{"formula": "HgCs2Po2", "sg": "C2/m", "case": "+1.5% [001] uniaxial strain", "xc": "B1WC", "computed band gap [eV]": 1.55}